First-principles data

HfZrO4 in P-4m2 (+2.4% biaxial strain in the (001) plane) was studied in GW (G0W0 from PBE), where its calculated bandgap energy equals 5.31 eV.